{"compound": "HgMg3S4", "space_group": "R3m", "method": "PBEsol", "volume per atom [A^3/atom]": 23}
{"compound": "Fe8 V1", "space_group": "I4/mmm", "system": "+1.5% biaxial strain parallel to (001), zero out-of-plane strain", "method": "PBEsol", "remark": "doubtful", "magnetization M [μB/atom]": 1.8}